DFT results

LiAlTe$_{2}$ (space group P-3m1) / DFT-r2SCAN / hole mass (harmonic mean over directions): 0.357 m_e
RhCo$_{4}$ (space group R-3m) / r2SCAN+rVV10 / density of states within about 0.2 eV of the Fermi level: 0.880 states/eV per atom / spin polarisation near the Fermi level: -67.82 % / largest spin moment on one atom: 2.042 μB
MgTe (space group Fm-3m), at p = 1 GPa / GAM / calculated band gap: 0.34 eV [expt.: MgTe (phase not stated) at ambient pressure: band gap 3.49 eV]
In3Ge (space group I4/mmm), on the lattice of In3Sn / optB88-vdW / calculated band gap: 0.00 eV